MgRh3B in Pm-3m | r2SCAN | enthalpy of formation -0.41 eV per atom
HfZr4CN4(010) in Imm2, no. 44, film thickness 4.6 Å | HSE03 (remark: doubtful: it includes the strain energy of another functional's geometry) | surface energy per unit area 1.65 J/m2